We ran LAK on r2SCAN geometries on a Ga atom (bonded to 4 O; 3.93 Å from the defect) at an O vacancy (charge +2; the missing O was bonded to 1 Ga and 3 Zn; nearest metals Ga at 2.1 Å, Zn at 2.2 Å, Zn at 2.2 Å, Zn at 2.2 Å and Ga at 3.0 Å) in amorphous gallium-zinc oxide (1:1 Ga:Zn) (remark: such values missed their lab check; a learned potential made the glass; includes a lasting rearrangement of the glass) and found that its ⁷¹Ga quadrupole coupling constant (C_Q) is -13.8 MHz.
When a Ga atom (bonded to 4 O at 1.84 to 1.87 Å) in amorphous InGaZnO4 (cooled at 3 K/ps) (defect-free, quenched sample 2) is calculated with r2SCAN with semicore states (remark: such values missed their lab check; a learned potential made the glass), the ⁷¹Ga quadrupole coupling constant (C_Q) is 11.2 MHz.
When a Ga atom (bonded to 4 O; 3.09 Å from the defect) at an O vacancy (charge 0; the missing O was bonded to 2 Ga and 1 Zn; nearest metals Ga at 1.3 Å, Ga at 1.7 Å, Zn at 2.3 Å, Ga at 3.1 Å and Zn at 3.1 Å) in non-crystalline In–Ga–Zn oxide with [In]:[Ga]:[Zn] = 1:3:6 is calculated with r2SCAN (remark: such values missed their lab check; a learned potential made the glass), the ⁷¹Ga quadrupole coupling constant (C_Q) is -14.7 MHz and the ηQ is 0.35.
When a Ga atom (bonded to 4 O; 3.53 Å from the defect) at an O vacancy (charge 0; the missing O was bonded to 3 In; nearest metals In at 1.9 Å, In at 1.9 Å, In at 2.0 Å, Ga at 3.5 Å and In at 3.8 Å) in non-crystalline In–Ga–Zn oxide with [In]:[Ga]:[Zn] = 3:1:1 is calculated with HSE06 on r2SCAN geometries (remark: such values missed their lab check; a learned potential made the glass), the ⁷¹Ga quadrupole coupling constant (C_Q) is -21.7 MHz.
We ran r2SCAN on a Ga atom (bonded to 5 O; to 4 O without the defect; 3.82 Å from the defect) at interstitial H (charge -1; as H on metal; nearest metals Ga at 1.6 Å, Ga at 2.1 Å, Ga at 2.8 Å, Ga at 2.8 Å and Ga at 3.5 Å) in Ga₂O₃ (amorphous) (remark: such values missed their lab check; a learned potential made the glass; usually not the lowest form at this charge) and found that its ⁷¹Ga quadrupole coupling constant (C_Q) is 15.7 MHz and its ηQ is 0.32.
When a Ga atom (bonded to 5 O; 2.83 Å from the defect) at an O vacancy holding one H (charge -1; as H on metal; the missing O was bonded to 3 Ga; nearest metals Ga at 1.8 Å, Ga at 2.2 Å, Ga at 2.4 Å, Ga at 2.8 Å and Zn at 3.2 Å) in non-crystalline In–Ga–Zn oxide with [In]:[Ga]:[Zn] = 1:4:1 is calculated with LAK on r2SCAN geometries (remark: such values missed their lab check; a learned potential made the glass; it may ionize in a larger cell; metals trap two of the electrons, and in HSE06 such forms are almost never as stable as charge +1; the sign means little, as η is near 1), the ⁷¹Ga quadrupole coupling constant (C_Q) is 16.4 MHz.
When a Ga atom (bonded to 5 O at 1.90 to 1.99 Å) in amorphous In-Ga-Zn oxide (In:Ga:Zn = 2:1:1) (defect-free, quenched sample 2) is calculated with HSE06 on r2SCAN geometries (remark: such values missed their lab check; a learned potential made the glass), the ⁷¹Ga quadrupole coupling constant (C_Q) is 11.6 MHz.
We ran LAK on r2SCAN geometries on a Ga atom (bonded to 5 O at 1.89 to 2.01 Å) in amorphous indium-gallium oxide (1:2 In:Ga) (quenched sample no. 2, free of defects) (remark: such values missed their lab check; a learned potential made the glass; the sign means little, as η is near 1) and found that its ⁷¹Ga quadrupole coupling constant (C_Q) is -14.3 MHz.